crystal  space group  system  functional  remark  result
(Y, Nb)-codoped t-HfO2 (P42/nmc) with dopants on 6.25% and 6.25% of cation sites, respectively  -  on a (001) polar-phase template at -2% epitaxial strain, in its own energetically favored orientation, one Hf28Y2Nb2O64 quasirandom configuration  DFT-r2SCAN  not checked against measurements; the tetragonal cell is distorted, and is tetragonal only on average  shortest edge length of the pseudo-cubic unit cell 4.942 angstrom; intermediate axis length of the pseudocubic unit cell 5.152 angstrom; longest edge of the pseudocubic cell 5.281 angstrom
bare Mo(110)  -  reaction GaMe3 → GaMe2* + Me* (GaMe3 = trimethylgallium), 1.12 nm² cell  rev-vdW-DF2//r²SCAN+rVV10  not checked against measurements  E(adsorbed products) − E(separated reactants) -2.57 eV
baddeleyite-type HfO2  -  hafnium self-interstitial, q = +1, S = 1/2, approximately C1 symmetry  DFT-HSE06  -  net unpaired spin on all hafnium atoms combined 0.71 electrons; net unpaired spin on all oxygen atoms combined 0.29 electrons
the aqueous equilibrium [MnCl(H2O)5]²⁺ + Cl⁻ ⇌ [MnCl2(H2O)4]⁺ + H2O  -  -  ωB97M-V/SMD//B3LYP-D4 with no outer waters  this method missed its lab check; the method's mean absolute error on like measurements is 8.1 log units  binding constant expressed as log10 K at 25 °C 12.4; standard reaction Gibbs energy at 25 °C -70.8 kJ/mol
gaseous GaMe(CF3)  -  name: methyl(trifluoromethyl)gallium  CCSD(T)//ωB97X-D3(BJ)  not checked against measurements  vertical ionisation energy (VIE) 8.16 eV; first adiabatic ionization energy 7.05 eV; vertical EA 1.45 eV; electron affinity (adiabatic) 1.96 eV; vertical detachment energy of the anion 2.37 eV
amorphous Si3N4 with 4.3 NH2 and 4.3 NH per 100 Å² of surface  -  reaction Mo(MeCp)(CO)2(NO) → Mo(MeCp)(CO)(NO)* + CO (Mo(MeCp)(CO)2(NO) = dicarbonyl(methylcyclopentadienyl)(nitrosyl)molybdenum) at a full inhibitor layer of acetylacetone (enol) (bound by Hacac + NH2* → C5H7O2* + NH3; 3.4 per nm²), 1.16 nm² supercell, gas pressure 10 Pa  transition-state theory on rev-vdW-DF2//r²SCAN+rVV10  not checked against measurements; from a constrained structure, not a true saddle; its edge-sharing tetrahedra may be unusually reactive; one patch of a glass that a learned potential made; the final products' energy is unknown; the slab has a lower form; with estimated vibrations  log10 of the net rate per site in s⁻¹ at 150 °C, ignoring competing reactions -53.7; log10 of the net rate per site in s⁻¹ at 250 °C, ignoring competing reactions -43.8; log10 of the net rate per site in s⁻¹ at 350 °C, ignoring competing reactions -37.0
bare Ru(0001)  -  trichloro(cyclopentadienyl)hafnium adsorbed, 1.01 nm² cell  RPBE//r²SCAN+rVV10  not checked against measurements; the adsorbed molecule has a nearly broken bond  adsorption energy for molecular (undissociated) adsorption, negative if favourable -0.45 eV
Cu  Fm-3m  Ru-Ru pair (Ru on Cu's site), 2.42 Å pair in a 108-site cell, parent sites 2.53 Å apart, 4 host atoms common to both first shells  DFT-r2SCAN  -  change in total relaxation volume on association of the two defects 0.0 Å³; greatest distance moved by a host atom 0.09 angstrom; q_Bader(Ru) -0.19 e; shortest Ru-Cu interatomic distance 2.57 angstrom; displacement of Ru from the ideal lattice site 0.05 angstrom
OH-covered bixbyite In2O3(111), bridging OH site density 3.4 per nm²  -  reaction O-H* + InCp → O-In* + CpH (first ligand exchange), 1.78 nm² surface cell  rev-vdW-DF2//r²SCAN+rVV10  r2SCAN+rVV10 missed its lab check on barriers; a higher saddle may lie on the way; a lower path may exist  energy barrier measured from the adsorbed state 1.50 eV; apparent barrier referenced to separated reactants -0.08 eV; E_a,rev (from adsorbed products) 0.58 eV
amorphous InGaZnO4 generated with a cooling rate of 3 K/ps  -  Ga atom (neighbours O at 1.89, 1.90, 1.96 and 2.30 Å; nearest metal Zn at 2.78 Å; 1.51 Å from the defect) with the most spin in its sphere at an O vacancy (charge +1; the missing O was bonded to 1 Ga and 2 Zn; nearest metals Ga at 1.5 Å, Zn at 2.0 Å, Zn at 2.0 Å, Ga at 2.9 Å and Ga at 3.0 Å)  HSE06 on r²SCAN geometries  a learned potential made the glass; this form is never the stable one in HSE06  s-like net spin within the atom's PAW radius 0.106 electrons; spin-up minus spin-down p occupancy of the atom's PAW sphere 0.099 electrons; d-projected spin population within the atomic PAW sphere 0.009 electrons
amorphous In-Ga-Zn oxide (In:Ga:Zn = 1:4:1)  -  Ga atom (bonded to 5 O; 3.94 Å from the defect) at interstitial H (charge -1; as H on metal; nearest metals In at 1.9 Å, In at 2.0 Å, Zn at 2.8 Å, In at 2.9 Å and Ga at 3.2 Å)  LAK on r²SCAN geometries  such values missed their lab check; a learned potential made the glass; usually not the lowest form at this charge  C_Q(⁷¹Ga) 15.4 MHz
MnP-type MoAs  -  structure optimized with r2SCAN, axes chosen so that c > a > b  r²SCAN+SOC  -  (ρ₀λ)_a, constant mean free path 15.5 ×10⁻¹⁶ Ω m²; resistivity–mean free path product for transport along b, constant-λ approximation 17.7 ×10⁻¹⁶ Ω m²; product of bulk resistivity and electron mean free path for current along c, with constant mean free path 28.3 ×10⁻¹⁶ Ω m²; resistivity × mean free path (constant MFP, based on direction-averaged conductivity) 19.2 ×10⁻¹⁶ Ω m²
antiparallel PtSe2 homobilayer switching from AbC AcB to AbC BaC stacking by interlayer sliding  -  anion positions in capital letters, lowest atomic plane first  r²SCAN+rVV10  not checked against measurements  C11 component of the monolayer's 2D stiffness tensor 81.9 N/m; C12 component of the monolayer's 2D stiffness tensor 22.9 N/m
Al2O3 film on the Al0.25Ga0.75N(0001) substrate  -  Al atom (bonded to 3 O at 1.75 to 1.85 Å and 1 N at 1.88 Å; 3.6 Å from the defect's centre; 0.8 Å into the amorphous Al2O3 from the interface at the N face (000-1) of Al0.25Ga0.75N) at an O vacancy (charge 0; 2.9 Å into the amorphous Al2O3 from the interface at the N face (000-1) of Al0.25Ga0.75N) in a stack  r²SCAN ΔSCF on HSE06 geometries  atoms' shifts narrowly missed their lab check; one small model of the interface; the glass has partly ordered; the frozen core made Al's shifts 12% off in test molecules; includes this model's interface dipole  Al 2p core-level shift relative to the mean binding energy inside defect-free Al0.25Ga0.75N 1.04 eV
amorphous Ga-Zn-O with Ga:Zn = 5:1  -  O atom (of a hydroxyl; neighbours Ga at 2.08 Å (which has 5 O), Ga at 2.10 Å (5 O), Ga at 2.14 Å (5 O); H at 0.970 Å; 0.97 Å from the defect) at interstitial H (charge +1; as a hydroxyl; nearest metals Ga at 2.5 Å, Ga at 2.5 Å, Zn at 2.5 Å, Zn at 2.5 Å and Ga at 2.6 Å)  DFT-r2SCAN  not checked against measurements; a learned potential made the glass; includes a lasting rearrangement of the glass; without the cell's charged background, about 0.2 eV higher per unit of positive charge; with the core hole its sign may differ  initial-state contribution to the O 1s binding energy shift from the average over O atoms in the defect-free film 1.11 eV; initial-state chemical shift of the O 1s XPS binding energy from the same atom's defect-free value 1.01 eV
elementary step cyclo[C(CH2CH3)(SiI)CHCHCHCH]* → C5H4Et* + SiI* on δ-Ni2Si(100) (Ni termination, cell axes b < a < c)  -  -  harmonic transition-state theory on RPBE//rev-vdW-DF2  only an estimate, as no saddle converged  log10(k_f/s⁻¹) at 200 °C 7.3; log10(k_f/s⁻¹) at 300 °C 8.3; log10(k_f/s⁻¹) at 400 °C 9.1
gas-phase ligand exchange Mo((CH3)3CN)2(N(CH3)2)2 + Si2H6 → MoH((CH3)3CN)2(N(CH3)2) + CH3N(CH3)SiH2SiH3  -  -  PW6B95-D3(BJ)//ωB97X-D3(BJ)  not checked against measurements  H(TS) − H(separated reactants) at 298 K on the singlet (S = 0) surface 30.4 kJ/mol
HF attack on SiH2(OH)–OSiH3 (molecular model of hydridosilsesquioxane) in water with cleavage of the Si–O bond  -  extra explicit waters: 3, etchant: 1 M, mechanism: associative  r²SCAN-D4/SMD//B3LYP-D4  this method missed its lab check  Gibbs free energy barrier at 25 °C (largest rise from the reactants or any preceding minimum) 37.2 kJ/mol; log10 of the pseudo-first-order Eyring rate constant per bond in s⁻¹ at 25 °C and 1 mol/L etchant 6.3
Pca2₁ Hf0.5Zr0.5O2 with 6.25% La on cation sites, compensated by vacancies on 1.56% of O sites  -  (111) epitaxial film, biaxial strain of -2%, alloy modelled by one Hf15Zr15La2O63 SQS, spatially uniform switching by oxygen transit through the metal planes, via Pbcm  r²SCAN+rVV10  this method missed its lab check; real films switch at far lower fields  forward intrinsic coercive field (maximum-slope estimate from the switching path) 14.6 MV/cm; intrinsic E_c from the steepest slope of the path (backward) 14.5 MV/cm
amorphous Al2O3 on amorphous InGaZnO4  -  O atom (bonded to 1 Ga at 1.91 Å, 2 Zn at 2.02 to 2.27 Å and 1 In at 2.25 Å; 2.4 Å from the defect's centre; 5.1 Å into the amorphous InGaZnO4 from the interface) at an O vacancy (charge 0; 6.4 Å into the amorphous InGaZnO4 from the interface) in a stack  r²SCAN ΔSCF on HSE06 geometries  atoms' shifts narrowly missed their lab check; one small model of the interface  O 1s CLS vs. mean BE inside defect-free a-InGaZnO4 0.22 eV
gaseous Ta(NtBu)(NEt2)3  -  name: (tert-butylimido)tris(diethylamido)tantalum (TBTDET)  ωB97M-V//ωB97X-D3(BJ)  -  N 2p component of the MO emptied upon vertical ionization 78 %; H 1s component of the MO emptied upon vertical ionization 10 %; C 2p component of the MO emptied upon vertical ionization 8 %; RMS radius of the orbital vacated by vertical ionization 2.5 angstrom
pseudomorphic platinum on iridium (111)  -  -  DFT-PBEsol  the same calculation in r2SCAN+rVV10 missed its lab check on wetting; the program warned about an electronic state  E_b(1 ML) = (E_slab + N E_atom − E_ML/slab)/N 6.79 eV
4H-SiC  P6_3mc  vacancy on Si's site, 4H polytype, Si(h) site, q = +2, no phonon-carrier scattering, directionally averaged  PBEsol (partly with r²SCAN force constants) + T-matrix and Boltzmann transport  the same calculation in r2SCAN missed its lab check on dopants that give free carriers; the defect's scattering is probably a little low; the change in the bonds probably reaches beyond the atoms calculated; from a small supercell, whose images affect the defect strongly; a lower structure may have been missed; this charge state may not be the stable one; sensitive to a small gap between the defect's levels  κ_ph (T = 300 K, n_def = 1 × 10¹⁷ cm⁻³) 423 W/(m K); κ_ph (T = 300 K, n_def = 1 × 10¹⁸ cm⁻³) 404 W/(m K); k_L (300 K, defect conc. 1e19 cm⁻³) 297 W/(m K); k_ph (300 K, defect conc. 1e20 cm⁻³) 127 W/(m K)
amorphous indium gallium oxide (3:1 In:Ga) with one O replaced by F  -  at an O site with original In–O bond lengths of 2.06, 2.07 and 2.10 Å  DFT-r2SCAN  a learned potential made the glass; not checked against measurements; one site in one model; in a larger cell the conduction band may take its electrons  trap depth E_c − E_t (-/+) -1.14 eV